Computed values

ordered LaMg0.5Zn0.5 (space group P4/mmm) by DFT (PBEsol) (remark: doubtful: it includes the strain energy of another functional's geometry) => formation energy referenced to the Pm-3m phases of LaZn and LaMg 30.87 meV/atom